Calculated properties

Crystal	Case	Method	Remark	Zn 2p BE shift vs. mean Zn BE of the defect-free film [eV]
low-density non-crystalline InGaZnO4 (mass density 5.53 g/cm³)	Zn atom (neighbours O at 1.90, 2.05, 2.24 and 2.30 Å; H at 1.66 Å; nearest metal In at 3.07 Å; 1.66 Å from the defect) at interstitial H (charge -1; as H on metal; nearest metals Zn at 1.7 Å, In at 1.9 Å, Zn at 3.0 Å, Ga at 3.3 Å and Ga at 3.5 Å)	LAK ΔSCF on r2SCAN geometries	not checked against measurements; a learned potential made the glass; usually not the lowest form at this charge; without the cell's charged background, about 0.2 eV higher per unit of positive charge	0.06